First-principles data

1. wet-chemical oxidation of SiGeSn by aqueous H2O2 as modeled at the Si-Si bond of the Si(SiH3)(SnH3)(OH)-SiH3 cluster, 3 additional explicit water molecules, 1 M etchant, single-step oxidation: r2SCAN-D4/SMD//B3LYP-D4 (remark: this method missed its lab check) ΔGRC relative to isolated reactants (T = 25 °C) 17.2 kJ/mol, Gibbs energy of the transition state relative to the separated reactants (2 Si-O bonds form, Si-Si breaks, O-O breaks and 4 H transfers, 25 °C) 77.4 kJ/mol, relative Gibbs energy of the post-reaction complex (25 °C, separated reactants as zero) -489.5 kJ/mol
2. amorphous Al2O3 with 7.2 OH per nm², reaction O-[C4H12NSi]* + Ru(EtCp)2 → O-Ru(EtCp)* + [C4H12NSi]EtCp (Ru(EtCp)2 = bis(ethylcyclopentadienyl)ruthenium) at a full inhibitor layer of bis(dimethylamino)dimethylsilane (bound by SiMe2(NMe2)2 + H* → SiC4H12N* + C2H7N; 1.8 per nm²), 1.11 nm² cell: HSE06-D3(BJ)//r2SCAN+rVV10 (remark: not checked against measurements; from a constrained structure, not a true saddle; one patch of a glass that a learned potential made; the slab has a lower form) transition-state energy referenced to the reactants at infinite separation 5.62 eV, Ea from the adsorbed state 6.38 eV